B20 TcSi: theory against experiment

Lattice constant a. Measurements give 4.755 Å (FeSi type). Calculations give 4.745 Å with r²SCAN and 4.728 Å with PBEsol.

Density. In the lab it is 7.848 g/cm³ (X-ray). Calculations give 7.916 g/cm³ with PBEsol, 7.84 g/cm³ with r²SCAN, 7.91 g/cm³ with revTPSS and 7.73 g/cm³ with derived from the RPA on the volume (on r2SCAN's orbitals).